First-principles data

Crystal & Symmetry & Case & Method & Result & experiment \\
\hline
Ca2PbBr6 & C2/m & +1.2% biaxial strain in the (001) plane & r²SCAN+D3(BJ) & lowest Γ-point phonon frequency excluding acoustic modes (imaginary reported as negative) 13.71 cm-1 & - \\
Zr2CuAl2 & P4/mbm & - & EAM (force field) & lowest Γ-point phonon frequency excluding acoustic modes (imaginary reported as negative) -27.51 cm-1 & - \\
Ba4Sn3O10 & I4/mmm & - & PBEsol & lowest Γ-point phonon frequency excluding acoustic modes (imaginary reported as negative) 56.95 cm-1 & - \\
Al5NP4 & Imm2 & - & PET-MAD-S 1.6 (machine-learned potential) & lowest Γ-point phonon frequency excluding acoustic modes (imaginary reported as negative) 122.2 cm-1; isotropic average of the lattice thermal conductivity tensor at 300 K 28.07 W/mK; orientation-averaged phonon thermal conductivity at 300 K for isotopically pure material 28.08 W/mK & - \\
NaAgF2 & P2_1/m & +1% uniaxial strain along [100] & r²SCAN+D3(BJ) & lowest Γ-point phonon frequency excluding acoustic modes (imaginary reported as negative) 66.47 cm-1; average high-frequency dielectric constant 2.878; long-wavelength index of refraction (isotropic average) 1.696 & - \\
titanium disulfide & I4/m & - & r2SCAN & lowest Γ-point phonon frequency excluding acoustic modes (imaginary reported as negative) 79.53 cm-1; isotropic average of the lattice thermal conductivity tensor at 300 K 5.445 W/mK; lattice thermal conductivity κ_⊥ (normal to c) at 300 K 3.631 W/mK; c-axis lattice thermal conductivity at 300 K 9.073 W/mK; orientation-averaged phonon thermal conductivity at 300 K for isotopically pure material 5.465 W/mK & TiS2 (CdI2 type, P-3m1): thermal conductivity = 4 W/(m K) (polycrystal, 298 K, approximate value); TiS2 (P-3m1): thermal conductivity = 4.2 W/(m K) (single crystal, 3.4e+20 carriers per cm³, in the basal plane, 300 K, n-type, lattice part, electronic part subtracted by Wiedemann-Franz, parallel thermal conductance), thermal conductivity = 4.2 W/(m K) (single crystal, along c, 300 K, lattice part, near-stoichiometric) \\
Ga3AlN3As & P3m1 & - & r2SCAN & lowest Γ-point phonon frequency excluding acoustic modes (imaginary reported as negative) 64.17 cm-1 & - \\
MgCd2ZnSO3 & Pm & +1.6% uniaxial strain along [010] & HSE12s & lowest Γ-point phonon frequency excluding acoustic modes (imaginary reported as negative) 70.58 cm-1 & - \\